compound  symmetry  method  cell parameter a [Å]  c [Å]  calculated density [g/cm^3]  average nearest-neighbour interatomic distance [Å]  average interlayer spacing [Å]
trigonal Ga2TeSe  P3m1  PBE+D3(BJ)  3.939  16.17  5.291  2.517  8.084